Calculated properties

Formula & Space group & System & Method & Remark & Result \\
\hline
monoclinic HfO$_{2}$ & P2$_{1}$/c & defect pair of Nb on the Hf site and N in an interstitial position, -1 charge state, S = 1/2, symmetry close to C1 & DD-PBE0 on HSE06 geometries & this charge is never the stable one & spin population summed over all Hf atoms 0.03 electrons; spin population summed over all N atoms 0.02 electrons; spin population summed over all Nb atoms 0.79 electrons; spin population summed over all O atoms 0.15 electrons \\
ZrHfO$_{4}$ & Pc & defect pair of Si on the Hf site and a native O interstitial, polar orthorhombic, layer-by-layer Hf/Zr ordering on (001), defect charge +1, total spin 1/2, defect point group ≈ C1 & r2SCAN on HSE06 geometries & this charge is never the stable one & spin population summed over all Hf atoms 0.01 electrons; spin population summed over all O atoms 1.00 electrons; spin population summed over all Si atoms -0.01 electrons; spin population summed over all Zr atoms 0.00 electrons \\
zircon-type HfSiO$_{4}$ & - & defect pair of N on the O site and N on the O site, +1 charge state, S = 1/2, symmetry close to C1 & PBEsol on HSE06 geometries & a lower, rearranged state exists & spin population summed over all Hf atoms 0.04 electrons; spin population summed over all N atoms 0.78 electrons; spin population summed over all O atoms 0.14 electrons; spin population summed over all Si atoms 0.04 electrons \\